Simulation summary

PbTiAs2O8 (space group C2/m) ((010) biaxial strain, ε = +4.5%) was studied in HSE06, where its lattice constant a equals 8.743 Å, its lattice constant b equals 5.350 Å, its lattice constant c equals 7.838 Å, its density equals 4.831 g/cm³, its mean distance to the nearest neighbour equals 1.784 Å and its shortest distance from O to its first shell of neighbours equals 1.665 Å.
C4H8N12S6 (space group P21/c) was studied in rVV10 (remark: doubtful), where its hole mass (harmonic mean over directions) equals 1.808 m_e.